Simulation summary

We ran HSE06 hybrid DFT on a substitutionally disordered alloy of WS<sub>0.133</sub>Te<sub>1.867</sub> (space group P6<sub>3</sub>/mmc) and found that its calculated band-gap energy is 1.28 eV.